Compound & Case & Theory & Remark & Result \\
\hline
thermally activated ALD of MoSi2 on the silicon-terminated (10-11) plane of its hexagonal form, dosing MoBr4 and then SiH3Cl & doses: 10 Pa for 2 s then 100 Pa for 10 s, with 5 s purges & a mean-field microkinetic model on r2SCAN+rVV10//rev-vdW-DF2 (worse than guessing on published processes) & this model missed its lab check; growth from the precursor alone may be false; some by-products' volatility is assumed; saturation is unsure, as dense layers rebuild the surface; self-limited growth; the amount may depend on the film's assumed reach; the outcome rests on a by-product's vapour pressure, which is very unsure & net Mo GPC at 400 °C 7.1 atoms/nm²; net Si GPC at 400 °C 14 atoms/nm² \\
amorphous indium-zinc oxide (1:5 In:Zn) & Zn atom (bonded to 4 O at 1.92 to 2.09 Å), pristine, quenched model 3 & r2SCAN meta-GGA & such values missed their lab check; a learned potential made the glass & nuclear quadrupole coupling constant C_Q of ⁶⁷Zn -20.9 MHz; asymmetry parameter of the nuclear quadrupole interaction 0.80 \\
reactant adduct in the vapor-phase protolysis step InCl3 + CH3CH2OH → In(CH3CH2O)Cl2 + HCl & multiplicity: singlet & ωB97X-D3(BJ) & - & distance between the In and Cl atoms whose bond is broken in the reaction 2.32 Å; MBO(In–Cl) for the bond broken during the reaction 0.97; distance between the H and O atoms whose bond is broken in the reaction 0.97 Å; MBO(H–O) for the bond broken during the reaction 0.94; r_In–O (bond formed during the reaction) 2.24 Å; Mayer bond order (MBO) of the In–O bond created during the reaction 0.33 \\
amorphous In-Ga-Zn oxide (In:Ga:Zn = 3:1:2) & O atom (bonded to 2 In and 1 Ga; to 3 In and 1 Ga without the defect; 2.38 Å from the defect) at an O vacancy (charge +2; the missing O was bonded to 2 In, 1 Ga and 1 Zn; nearest metals In at 2.0 Å, Ga at 2.1 Å, In at 2.6 Å, Zn at 2.8 Å and Zn at 3.2 Å) & LAK on r2SCAN geometries & such values missed their lab check; a learned potential made the glass; includes a lasting rearrangement of the glass & ¹⁷O C_Q 2.10 MHz \\